Within rev-vdW-DF2//r2SCAN+rVV10, the reaction O-H* + SiMe2(C2H4CF3)(NMe2) → O-SiMe2(C2H4CF3)* + HNMe2 (SiMe2(C2H4CF3)(NMe2) = (dimethylamino)dimethyl(3,3,3-trifluoropropyl)silane) on amorphous Al2O3 with 7.2 OH per nm² (1.11 nm² cell) (remark: r2SCAN+rVV10 missed its lab check on barriers; a higher saddle may lie on the way; one patch of a glass that a learned potential made; the saddle covers only part of the step; the slab has a lower form) is found to have an activation barrier (from the adsorbed state) of 0.75 eV and a transition-state energy (relative to the separated reactants) of -0.47 eV. Within HSE06-D3(BJ)//r2SCAN+rVV10, the reaction Si3H8(g) → Si2H5* + SiH3* (dissociative adsorption) at the two atoms of one dimer (bare Ge and bare Ge) on otherwise H-covered Si(001)-2×1 (2.36 nm² cell) (remark: r2SCAN+rVV10 missed its lab check on barriers) is found to have an activation barrier (from the adsorbed state) of 0.29 eV, a transition-state energy (relative to the separated reactants) of -0.49 eV, a reverse barrier of 2.08 eV and an overall barrier (largest rise from any state to a later one) of 0.29 eV. The reaction O-H* + SiMe3(NMe2) → O-SiMe3* + HNMe2 (first ligand exchange) on AlN(10-10), with one OH on each top Al and one H on each top N (0.93 nm² cell) was studied in ωB97M-V//r2SCAN+rVV10 (remark: r2SCAN+rVV10 missed its lab check on barriers), where its activation barrier (from the adsorbed state) equals 0.96 eV, its transition-state energy (relative to the separated reactants) equals 0.20 eV, its reverse barrier (from the adsorbed products) equals 1.48 eV and its overall barrier (largest rise from any state to a later one, desorption included) equals 0.96 eV. Within HSE06-D3(BJ)//r2SCAN+rVV10, the etch step (*N)2(*NH)SiH + HF(g) → (*N)2SiHF···*NH2 (HF adding across the Si-N back bond (to *NH)) on (0001)-oriented β-Si3N4 covered by NH2 and NH species at respective areal densities of 6.0 and 6.0 per nm² (A_cell = 1.50 nm²) (remark: r2SCAN+rVV10 missed its lab check on barriers; a higher saddle may lie on the way) is found to have an activation barrier (from the adsorbed state) of 1.20 eV, a transition-state energy (relative to the separated reactants) of 0.49 eV and a reverse barrier of 0.39 eV. Within optB88-vdW//r2SCAN+rVV10, the reaction O-H* + Hf(OtBu)4 → O-Hf(OtBu)3* + tBuOH (Hf(OtBu)4 = tetrakis(tert-butoxo)hafnium) at a full inhibitor layer of acetylacetone (enol) (bound by Hacac + OH* → C5H7O2* + H2O; 3.3 per nm²), less one molecule per cell, on amorphous HfO2 surface with an OH density of 6.7 nm⁻² (in-plane cell area 1.19 nm²) (remark: not checked against measurements; a surface atom is drawn up, over an unknown barrier; an unconfirmed saddle; crowded by its periodic images; one patch of a glass that a learned potential made) is found to have an activation barrier (from the adsorbed state) of 1.86 eV. Within rev-vdW-DF2//r2SCAN+rVV10, the reaction C2H5* → H* + C2H4(g) (β-hydride elimination; the group's β H atom goes to the C atom that bore the alkyl) at two neighbouring atoms of a step's edge (C-C2H5 and C-H) on otherwise hydrogen-terminated 4H-SiC(0001) surface with steps one bilayer high (in-plane supercell area 2.62 nm²) (remark: not checked against measurements; a lower path may exist) is found to have an activation barrier of 3.35 eV and a reverse barrier (from the adsorbed products) of 3.10 eV. Within HSE06-D3(BJ)//r2SCAN+rVV10, the etch step (*O)(*Si)(*SiF)SiF + HF(g) → (*O)(*Si)SiF2 + *SiHF (HF breaking the Si-Si dimer bond; O inserted in one of its back bonds) on F/Si(100)-(2×1) with F-Si-Si-F dimers (A_cell = 1.18 nm²) (remark: r2SCAN+rVV10 missed its lab check on barriers) is found to have an activation barrier (from the adsorbed state) of 1.60 eV, a transition-state energy (relative to the separated reactants) of 1.33 eV and a reverse barrier of 3.10 eV. Within optB88-vdW//r2SCAN+rVV10, the reaction B2H6 → B2H5* + H* on bare (100)-oriented Ge surface reconstructed into a p(2×2) pattern of tilted dimers (in-plane cell area 1.28 nm²) (remark: r2SCAN+rVV10 missed its lab check on barriers; a lower path may exist; other bonds change too) is found to have an activation barrier (from the adsorbed state) of 0.70 eV and a transition-state energy (relative to the separated reactants) of 0.32 eV. Within r2SCAN+rVV10, the reaction Si-O + NH3 → Si-NH2 + H-O of one molecule with one Si-O bond in FSG (SiOF) with 7 at.% F (modeled as Si36F8O68) (at the bond site of the lowest-energy saddle point identified) (remark: barely checked against measurements; the glass is a bond-switching model; probably about 0.2 eV too low, to judge by coupled cluster on molecules; includes the molecule's move from another atom, where it may react more easily) is found to have an activation barrier (from the molecule's lowest state beside the bond) of 0.86 eV. Within r2SCAN+rVV10, the etch step *MoCl3 + *Cl → MoCl4(g) (the Mo is an adatom, and takes Cl from the terrace) on Mo(110) with 5.4 Cl per nm² on its terrace (1.12 nm² cell) (remark: not checked against measurements; a structure isn't fully relaxed) is found to have an activation barrier of 0.23 eV and a reverse barrier (from the adsorbed products) of 0.54 eV. The reaction O-HfI3* + H2O → O-HfI2(OH)* + HI (co-reactant's ligand exchange; following O-H* + HfI4 → O-HfI3* + HI; the grafted Hf is bonded to one O and one OH of the surface) on α-cristobalite SiO2(101) with 4.9 single silanols per nm² (1.63 nm² cell) was studied in RPBE//r2SCAN+rVV10 (remark: r2SCAN+rVV10 missed its lab check on barriers), where its activation barrier (from the adsorbed state) equals 0.98 eV, its transition-state energy (relative to the separated reactants) equals 0.19 eV, its reverse barrier (from an intermediate) equals 0.03 eV and its overall barrier (largest rise from any state to a later one, desorption included) equals 1.10 eV. The reaction CH3* + H* → CH4(g) (recombinative desorption) at two bonded surface atoms (Ga-CH3 and As-H) on otherwise clean GaAs(110) (1.35 nm² cell) was studied in rev-vdW-DF2//r2SCAN+rVV10 (remark: r2SCAN+rVV10 missed its lab check on barriers; a higher saddle may lie on the way), where its activation barrier equals 1.45 eV and its reverse barrier (from the adsorbed products) equals 1.88 eV.